amorphous indium gallium zinc oxide with an atomic ratio of In:Ga:Zn = 1:3:2, Ga atom (bonded to 4 O; 3.63 Å from the defect) at an O vacancy holding two H (charge 0; as two H on metals; the missing O was bonded to 1 Ga and 3 Zn; nearest metals Ga at 1.8 Å, Zn at 2.0 Å, Zn at 2.2 Å, Zn at 2.2 Å and Ga at 3.0 Å)
functional: LAK on r2SCAN geometries
remark: such values missed their lab check; a learned potential made the glass
nuclear quadrupole coupling constant C_Q of ⁷¹Ga: -18.8 MHz

amorphous-phase Ga2O3, Ga atom (bonded to 4 O; to 5 O without the defect; 2.18 Å from the defect) at interstitial H (charge -1; as a hydroxyl; nearest metals Ga at 2.2 Å, Ga at 2.7 Å, Ga at 3.0 Å, Ga at 3.2 Å and Ga at 3.3 Å)
functional: LAK on r2SCAN geometries
remark: such values missed their lab check; a learned potential made the glass; metals trap two of the electrons, and in HSE06 such forms are almost never as stable as charge +1; includes a lasting rearrangement of the glass
nuclear quadrupole coupling constant C_Q of ⁷¹Ga: 20.5 MHz

amorphous phase of InGaZnO4 (270 K/ps quench), Ga atom (bonded to 4 O at 1.82 to 1.94 Å), defect-free, quenched sample 2
functional: r2SCAN with semicore states
remark: such values missed their lab check; a learned potential made the glass
nuclear quadrupole coupling constant C_Q of ⁷¹Ga: 22.5 MHz

amorphous oxide of In and Ga in the atomic ratio 3:1, Ga atom (bonded to 4 O; 3.91 Å from the defect) at an O vacancy (charge 0; the missing O was bonded to 4 In; nearest metals In at 1.8 Å, In at 2.2 Å, In at 2.3 Å, In at 2.4 Å and Ga at 3.6 Å)
functional: LAK on r2SCAN geometries
remark: such values missed their lab check; a learned potential made the glass
nuclear quadrupole coupling constant C_Q of ⁷¹Ga: 18.4 MHz

amorphous oxide of Ga and Zn in the atomic ratio 1:1, Ga atom (bonded to 4 O; 3.67 Å from the defect) at interstitial H (charge -1; as H on metal; nearest metals Ga at 1.6 Å, Zn at 2.4 Å, Ga at 3.0 Å, Ga at 3.2 Å and Zn at 3.3 Å)
functional: HSE06 on r2SCAN geometries
remark: such values missed their lab check; a learned potential made the glass; usually not the lowest form at this charge
nuclear quadrupole coupling constant C_Q of ⁷¹Ga: 25.5 MHz

amorphous In-Ga-Zn oxide (In:Ga:Zn = 3:1:1), Ga atom (bonded to 4 O; 3.16 Å from the defect) at interstitial H (charge +1; as a hydroxyl; nearest metals In at 2.6 Å, Zn at 2.7 Å, In at 2.7 Å, Ga at 2.7 Å and In at 2.8 Å)
functional: r2SCAN
remark: such values missed their lab check; a learned potential made the glass
nuclear quadrupole coupling constant C_Q of ⁷¹Ga: 17.9 MHz
asymmetry parameter η of the electric field gradient tensor: 0.65

amorphous indium gallium zinc oxide with an atomic ratio of In:Ga:Zn = 2:2:1, Ga atom (bonded to 4 O at 1.82 to 1.87 Å), defect-free, quenched sample 3
functional: HSE06 on r2SCAN geometries
remark: such values missed their lab check; a learned potential made the glass
nuclear quadrupole coupling constant C_Q of ⁷¹Ga: -12.9 MHz

amorphous indium gallium zinc oxide with an atomic ratio of In:Ga:Zn = 1:4:1, Ga atom (bonded to 4 O; 2.93 Å from the defect) at interstitial H (charge -1; as a hydroxyl; nearest metals Ga at 2.4 Å, Ga at 2.5 Å, Ga at 2.9 Å, In at 3.1 Å and Ga at 3.3 Å)
functional: LAK on r2SCAN geometries
remark: such values missed their lab check; a learned potential made the glass; metals trap two of the electrons, and in HSE06 such forms are almost never as stable as charge +1; the sign means little, as η is near 1
nuclear quadrupole coupling constant C_Q of ⁷¹Ga: 20.1 MHz

amorphous indium gallium zinc oxide with an atomic ratio of In:Ga:Zn = 2:1:1, Ga atom (bonded to 4 O; 3.49 Å from the defect) at an O vacancy holding two H (charge +2; as one H on metal and a hydroxyl; the missing O was bonded to 2 Ga and 1 Zn; nearest metals Ga at 1.8 Å, Ga at 1.9 Å, Zn at 2.1 Å, Ga at 2.5 Å and Ga at 3.7 Å)
functional: r2SCAN
remark: such values missed their lab check; a learned potential made the glass
nuclear quadrupole coupling constant C_Q of ⁷¹Ga: -15.3 MHz
asymmetry parameter η of the electric field gradient tensor: 0.76

amorphous oxide of In and Ga in the atomic ratio 1:1, Ga atom (bonded to 5 O; 2.70 Å from the defect) at interstitial H (charge -1; as a hydroxyl; nearest metals Ga at 2.4 Å, Ga at 2.5 Å, In at 2.7 Å, In at 2.7 Å and Ga at 2.7 Å)
functional: r2SCAN
remark: such values missed their lab check; a learned potential made the glass; metals trap two of the electrons, and in HSE06 such forms are almost never as stable as charge +1; includes a lasting rearrangement of the glass
nuclear quadrupole coupling constant C_Q of ⁷¹Ga: -14.9 MHz
asymmetry parameter η of the electric field gradient tensor: 0.78

amorphous indium gallium zinc oxide with an atomic ratio of In:Ga:Zn = 1:2:1, Ga atom (bonded to 4 O; 3.35 Å from the defect) at an O vacancy (charge +2; the missing O was bonded to 3 In; nearest metals In at 2.3 Å, In at 2.5 Å, In at 2.7 Å, Ga at 3.3 Å and Ga at 3.9 Å)
functional: r2SCAN
remark: such values missed their lab check; a learned potential made the glass; the sign means little, as η is near 1
nuclear quadrupole coupling constant C_Q of ⁷¹Ga: 10.3 MHz
asymmetry parameter η of the electric field gradient tensor: 0.97

amorphous indium gallium zinc oxide with an atomic ratio of In:Ga:Zn = 5:1:3, Ga atom (bonded to 4 O; 3.20 Å from the defect) at an O vacancy (charge 0; the missing O was bonded to 2 In and 2 Zn; nearest metals Zn at 1.7 Å, Zn at 1.8 Å, In at 2.4 Å, In at 2.7 Å and Zn at 2.7 Å)
functional: r2SCAN
remark: such values missed their lab check; a learned potential made the glass
nuclear quadrupole coupling constant C_Q of ⁷¹Ga: 12.4 MHz
asymmetry parameter η of the electric field gradient tensor: 0.56

amorphous indium gallium zinc oxide with an atomic ratio of In:Ga:Zn = 3:1:2, Ga atom (bonded to 4 O at 1.81 to 1.94 Å), defect-free, quenched sample 6
functional: LAK on r2SCAN geometries
remark: such values missed their lab check; a learned potential made the glass
nuclear quadrupole coupling constant C_Q of ⁷¹Ga: 17.3 MHz

amorphous indium gallium zinc oxide with an atomic ratio of In:Ga:Zn = 4:1:1, Ga atom (bonded to 4 O; to 5 O without the defect; 2.85 Å from the defect) at interstitial H (charge +1; as a hydroxyl; nearest metals Ga at 2.4 Å, In at 2.7 Å, In at 2.7 Å, Ga at 2.9 Å and Ga at 3.1 Å)
functional: HSE06 on r2SCAN geometries
remark: such values missed their lab check; a learned potential made the glass
nuclear quadrupole coupling constant C_Q of ⁷¹Ga: 18.7 MHz

amorphous oxide of Ga and Zn in the atomic ratio 1:5, Ga atom (bonded to 4 O; 3.65 Å from the defect) at an O vacancy holding one H (charge +1; as H on metal; the missing O was bonded to 1 Ga and 3 Zn; nearest metals Zn at 1.5 Å, Zn at 2.1 Å, Zn at 2.1 Å, Ga at 2.4 Å and Zn at 3.4 Å)
functional: HSE06 on r2SCAN geometries
remark: such values missed their lab check; a learned potential made the glass; the sign means little, as η is near 1
nuclear quadrupole coupling constant C_Q of ⁷¹Ga: 5.9 MHz

amorphous oxide of In and Ga in the atomic ratio 1:5, Ga atom (bonded to 5 O; 3.99 Å from the defect) at an O vacancy holding one H (charge +1; as H on metal; the missing O was bonded to 3 Ga; nearest metals Ga at 2.0 Å, Ga at 2.2 Å, Ga at 2.7 Å, Ga at 3.0 Å and Ga at 3.3 Å)
functional: r2SCAN
remark: such values missed their lab check; a learned potential made the glass; includes a lasting rearrangement of the glass
nuclear quadrupole coupling constant C_Q of ⁷¹Ga: 26.5 MHz
asymmetry parameter η of the electric field gradient tensor: 0.73

amorphous indium gallium zinc oxide with an atomic ratio of In:Ga:Zn = 1:3:6, Ga atom (bonded to 4 O; 3.57 Å from the defect) at an O vacancy holding one H (charge -1; as H on metal; the missing O was bonded to 2 Ga and 1 Zn; nearest metals Ga at 1.8 Å, Zn at 2.0 Å, Ga at 2.4 Å, Zn at 2.5 Å and Zn at 3.1 Å)
functional: LAK on r2SCAN geometries
remark: such values missed their lab check; a learned potential made the glass; it may ionize in a larger cell; metals trap two of the electrons, and in HSE06 such forms are almost never as stable as charge +1
nuclear quadrupole coupling constant C_Q of ⁷¹Ga: 10.6 MHz

amorphous oxide of Ga and Zn in the atomic ratio 2:1, Ga atom (bonded to 4 O at 1.83 to 1.87 Å), defect-free, quenched sample 1
functional: HSE06 on r2SCAN geometries
remark: such values missed their lab check; a learned potential made the glass
nuclear quadrupole coupling constant C_Q of ⁷¹Ga: -16.3 MHz

amorphous oxide of Ga and Zn in the atomic ratio 5:1, Ga atom (bonded to 4 O; 3.32 Å from the defect) at an O vacancy holding one H (charge -1; as H on metal; the missing O was bonded to 3 Ga; nearest metals Ga at 1.5 Å, Ga at 1.7 Å, Ga at 1.9 Å, Ga at 3.3 Å and Ga at 3.5 Å)
functional: r2SCAN
remark: such values missed their lab check; a learned potential made the glass; metals trap two of the electrons, and in HSE06 such forms are almost never as stable as charge +1
nuclear quadrupole coupling constant C_Q of ⁷¹Ga: 23.8 MHz
asymmetry parameter η of the electric field gradient tensor: 0.36

amorphous oxide of Ga and Zn in the atomic ratio 1:2, Ga atom (neighbours O at 1.83, 1.84 and 1.84 Å; H at 1.68 Å; nearest metal Zn at 3.01 Å; 1.68 Å from the defect) at an O vacancy holding one H (charge -1; as H on metal; the missing O was bonded to 2 Ga and 1 Zn; nearest metals Zn at 1.6 Å, Ga at 1.8 Å, Zn at 3.0 Å, Ga at 3.2 Å and Zn at 3.3 Å)
functional: r2SCAN
remark: such values missed their lab check; a learned potential made the glass; metals trap two of the electrons, and in HSE06 such forms are almost never as stable as charge +1
nuclear quadrupole coupling constant C_Q of ⁷¹Ga: 14.3 MHz
asymmetry parameter η of the electric field gradient tensor: 0.39